PET-OMat-S (machine-learned potential) predicts that Ba2Ag6AlGa3 intermetallic (space group P-6m2) has a Voigt–Reuss–Hill shear modulus of 19.55 GPa, a Young's modulus (Voigt–Reuss–Hill average) of 52.18 GPa, an elastic constant C11 of 70.38 GPa, an elastic constant C12 of 39.81 GPa, an elastic constant C13 of 40.10 GPa and an elastic constant C33 of 96.21 GPa. MACE-MPA-0 (machine-learned potential) gives Fe2Pd7 intermetallic (space group Fmmm) a Voigt–Reuss–Hill shear modulus of 62.69 GPa, a Young's modulus (Voigt–Reuss–Hill average) of 166.7 GPa, a Voigt-Reuss-Hill Poisson ratio ν_VRH of 0.330, an aggregate compressional wave velocity V_P of 4.812 km/s, a shear sound speed (polycrystalline) of 2.425 km/s and a Debye temperature derived from elastic moduli of 329.5 K. GLLB-SC predicts that MgZn2S2Se (space group Imm2) has a reciprocal of the direction-averaged inverse hole effective mass of 0.527 m₀. HSE06 predicts that Al2PAsO8 (space group Cmmm) (on the lattice of Al2PSbO8) has a calculated electronic band gap of 2.83 eV. PBEsol predicts that CaSnS2 (space group P4/mmm) has an elastic constant C44 of 18.82 GPa, a Voigt-Reuss-Hill Poisson ratio ν_VRH of 0.272, an aggregate compressional wave velocity V_P of 5.143 km/s, a shear sound speed (polycrystalline) of 2.877 km/s and a Debye temperature derived from elastic moduli of 334.8 K. rVV10 gives Sn2PbGeSe8 (space group P2/m) a calculated density of 6.165 g/cm³, a mean nearest-neighbour distance of 2.801 angstrom, a unit-cell parameter a of 7.104 angstrom, a length of lattice vector b of 4.014 angstrom, a c lattice constant of 10.91 angstrom and a cell angle beta (conventional cell) of 95.63 degrees. MS-B86bl gives Zr3Pt2 (space group P-3m1) a formation energy of -0.74 eV atom⁻¹. PBEsol gives SrAcGaO4 (space group I4mm) (on the lattice of SrAcAlO4) a lowest zone-center optical phonon frequency (negative if imaginary) of 107.4 cm⁻¹, an orientationally averaged electronic relative permittivity ε_r,∞ of 4.462, a static refractive index n(0) averaged over directions of 2.112 and an optical birefringence (extraordinary minus ordinary) of 0.019. N12 predicts that Ga2BN2P (space group Imm2) (+1% axial strain in the [001] direction) has a calculated direct gap E_g,dir of 1.496 eV. DD-r2SCANH gives barium cadmium fluoride (BaCdF4) (space group Cmc2_1) a calculated electronic band gap of 8.87 eV. PBEsol gives HfTa3CN3 (space group Pm-3m) a formation energy of -1.18 eV atom⁻¹. HSE06 predicts that Cd4S3Te (space group Pm) has a formation energy of -0.71 eV atom⁻¹.